First-principles data

* N(CH$_{3}$)$_{2}$* → CH$_{3}$NCH$_{2}$* + H* on Cu(111): rev-vdW-DF2 (remark: not checked against measurements) reaction energy (each species adsorbed separately) 0.18 eV
* AlN(10-10), with one F on each top Al and one H on each top N, etch step *Al + *NH + HCl(g) + H2O(g) → *Al-Cl + *NH-H + H2O(g) (HCl splitting its H-Cl bond over Al and NH, with H2O as the proton's relay), 0.93 nm² cell: r2SCAN+rVV10 (remark: not checked against measurements; other bonds change too) reaction energy (from the separated reactants to the separated products, at the best site found) 1.21 eV
* reaction C6H6* → cyclo[CCHCHCHCHCH]* + H* on Ru/Si-terminated CsCl-type RuSi(110): optB88-vdW//rev-vdW-DF2 (remark: not checked against measurements) reaction energy (each species adsorbed separately) 0.34 eV
* CH$_{3}$CH$_{2}$OH* → CH$_{2}$CH$_{2}$OH* + H* on Mo(110) precovered with 5.3 Br/nm², slab cell with a surface area of 1.12 nm²: RPBE//rev-vdW-DF2 (remark: not checked against measurements; the layer rearranges into a higher form than its reference, and a lower one may exist) reaction energy (each species adsorbed separately) 0.55 eV
* H-terminated Si$_{0.5}$Ge$_{0.5}$(100)-(2×1) (one H per dimer atom), reaction Si-H* + GeH4 → Si-GeH3* + H2, in-plane cell area 1.22 nm²: optB88-vdW//r2SCAN+rVV10 (remark: not checked against measurements; one random arrangement of the alloy; other bonds change too) reaction energy (from the separated reactants to the adsorbed products) -0.43 eV, reaction energy (from the separated reactants to the separated products) -0.38 eV, desorption energy of the gaseous product 0.05 eV
* F* + NH$_{3}$* → HF* + NH$_{2}$* on Si-terminated NiSi$_{2}$(111): r2SCAN+rVV10//rev-vdW-DF2 (remark: not checked against measurements) reaction energy (each species adsorbed separately) 1.52 eV
* amorphous HfO$_{2}$ surface with an OH density of 6.7 nm⁻², reaction [CH3O3S]* + Hf(NMe2)4 → NMe2* + [CH3O3S]Hf(NMe2)3* (Hf(NMe2)4 = tetrakis(dimethylamido)hafnium) at a full inhibitor layer of methanesulfonic acid (bound by MeSO3H + OH* → CH3SO3* + H2O; 4.2 per nm²), less one molecule per cell,, in-plane cell area 1.19 nm²: r2SCAN+rVV10 (remark: not checked against measurements; in the adsorbed product the ligand only bridges to the surface; one patch of a glass that a learned potential made; the reference layer relaxed to a lower form) reaction energy (from the separated reactants to the adsorbed products) -0.71 eV
* the reaction chain-C6* → CCCC* + C2* on Si-terminated tetragonal WSi2(112), chain-C6: a chain of bare carbon atoms: rev-vdW-DF2 (remark: not checked against measurements) reaction energy (each species adsorbed separately) 1.28 eV
* clean (0001) surface of ruthenium, reaction Et2S → C2H5S* + C2H5* (Et2S = diethyl sulfide), in-plane cell area 1.01 nm²: RPBE//r2SCAN+rVV10 (remark: not checked against measurements) reaction energy (from the separated reactants to the adsorbed products) -1.14 eV
* CH$_{3}$CH$_{2}$CH$_{2}$C(a) → CH$_{3}$CH$_{2}$CHC(a) + H(a) step on the C49-TiSi$_{2}$(021) slab terminated by Si (bulk cell with a < c < b): rev-vdW-DF2 (remark: not checked against measurements) reaction energy (each species adsorbed separately) 0.28 eV
* the reaction PO* → O* + P* on Ir(111): rev-vdW-DF2 (remark: not checked against measurements) reaction energy (each species adsorbed separately) 0.29 eV
* the reaction WO2Br2* → WOBr2* + O* on W(110): optB88-vdW//rev-vdW-DF2 (remark: this method puts whole depositions too far uphill; a bond is so stretched that an adsorbate may be little more than its pieces) reaction energy (each species adsorbed separately) -0.15 eV
* cyclo[CH(CH$_{3}$)CH$_{2}$CH$_{2}$CH$_{2}$CH$_{2}$]* → cyclo[C(CH$_{3}$)CH$_{2}$CH$_{2}$CH$_{2}$CH$_{2}$]* + H* on Al/Sc-terminated Al$_{3}$Sc(111): r2SCAN+rVV10//rev-vdW-DF2 (remark: not checked against measurements) reaction energy (each species adsorbed separately) 0.37 eV
* silanol-terminated SiO$_{2}$(101) in the α-cristobalite structure, α$_{OH}$ = 4.9 OH/nm² (single silanols only), reaction O-SiMe3* + SiH2Cl2 → O-SiH2Cl* + SiMe3Cl (inhibitor's displacement; following O-H* + SiMe3(NMe2) → O-SiMe3* + HNMe2; the grafted Si is bonded to one O of the surface), in-plane supercell area 1.63 nm²: RPBE//r2SCAN+rVV10 (remark: not checked against measurements; other bonds change too) reaction energy (from the separated reactants to the separated products) 0.05 eV, reaction energy (from the separated reactants to the adsorbed products, before desorption) 0.32 eV, desorption energy of the gaseous product -0.27 eV
* amorphous Si3N4 with 4.3 NH2 and 4.3 NH per nm², reaction C3H8Cl2NSi* + H* → C3H9Cl2NSi at a full inhibitor layer of trichloro(propyl)silane (bound by Si(nPr)Cl3 + H* → SiC3H7Cl2* + HCl; 2.6 per nm²), 1.16 nm² cell: rev-vdW-DF2//r2SCAN+rVV10 (remark: r2SCAN+rVV10 missed its lab check on layers' densities and losses; its edge-sharing tetrahedra may be unusually reactive; one patch of a glass that a learned potential made; other bonds change too; the slab has a lower form) reaction energy (to the adsorbed products) 1.96 eV, reaction energy (to the separated products) 2.82 eV, desorption energy of the gaseous product 0.86 eV
* the reaction TiCl4* + Si* → TiCl3* + SiCl* on Si-terminated TiSi(210) (axes b < c < a): optB88-vdW//rev-vdW-DF2 (remark: this method puts whole depositions too far uphill) reaction energy (each species adsorbed separately) 0.09 eV
* reaction Co(CH3CH(CH2)CH3)Cl* → Co(CH3C(CH2)CH3)Cl* + H* on Al/Co-terminated CoAl(110): rev-vdW-DF2 (remark: this method puts whole depositions too far uphill; the program warned about an electronic state) reaction energy (each species adsorbed separately) -0.77 eV
* the reaction Pt(CH3)2(cod)* → Pt(CH3)2* + cod* on Si-terminated PtSi(011) (axes b < a < c), cod: 1,5-cyclooctadiene: r2SCAN+rVV10//rev-vdW-DF2 (remark: this method puts whole depositions too far uphill; a pose with a barely broken bond is lower) reaction energy (each species adsorbed separately) -1.00 eV
* the reaction Mo(HN(CH3)2)(NH)* → Mo(NH)* + HN(CH3)2* on Mo/N-terminated β-Mo2N(001): rev-vdW-DF2 (remark: this method puts whole depositions too far uphill; the program warned about an electronic state) reaction energy (each species adsorbed separately) 0.25 eV
* amorphous TiO$_{2}$ surface with an OH density of 4.1 nm⁻², reaction O-[C3H9Si]* + MoCl5 → O-MoCl4* + [C3H9Si]Cl at a full inhibitor layer of (dimethylamino)trimethylsilane (bound by SiMe3(NMe2) + H* → SiC3H9* + C2H7N; 3.4 per nm²), in-plane cell area 1.46 nm²: rev-vdW-DF2//r2SCAN+rVV10 (remark: not checked against measurements; a surface atom is drawn up, over an unknown barrier; one patch of a glass that a learned potential made; other bonds change too) reaction energy (from the separated reactants to the adsorbed products) -0.15 eV, reaction energy (from the separated reactants to the separated products) -0.36 eV
* amorphous SiOₓ with x = 1.75 (modelled as Si40O70), reaction Si-Si + HF → Si-F + H-Si of one molecule with one Si-Si bond, lowest found in a search over such bonds: rev-vdW-DF2 on r2SCAN+rVV10 geometries (remark: the same calculation in r2SCAN+rVV10 missed its lab check on reaction energies; the glass is a bond-switching model) reaction energy (from the free gas and the empty glass, negative if favourable) -1.62 eV
* the reaction CH3CH2CH2CH* → CH3CH2CH2C* + H* on Ni/Si-terminated NiSi(010) (axes b < a < c): RPBE//rev-vdW-DF2 (remark: not checked against measurements) reaction energy (each species adsorbed separately) 0.32 eV
* the reaction Ta(HI)(NH)I* → Ta(NH)I* + HI* on N-terminated ε-TaN(10-11): r2SCAN+rVV10//rev-vdW-DF2 (remark: this method puts whole depositions too far uphill) reaction energy (each species adsorbed separately) -0.26 eV
* a-SiO$_{2}$ with OH:Si = 1:6 (Si$_{36}$O$_{75}$H$_{6}$ cell), reaction Si-O + H2 → Si-H + H-O of one molecule with one Si-O bond, a single 1.63 Å bond, picked for its low product energy, between the attacked Si (bound to 4 O) and the leaving O (bound to 2 Si, bond angle 125°): PBE0-D3(BJ) on r2SCAN+rVV10 geometries (remark: the same calculation in r2SCAN+rVV10 missed its lab check on reaction energies; the glass is a bond-switching model) reaction energy (from the free gas and the empty glass, negative if favourable) 0.51 eV